Calculated properties

At the ωB97M-V//ωB97X-D3(BJ) level, gaseous ScI2(OH) (name: hydroxodiiodoscandium) (remark: not checked against measurements) shows a vertical ionization energy of 9.45 eV, an adiabatic ionisation energy to the rearranged cation of 8.92 eV and an adiabatic EA of 1.66 eV.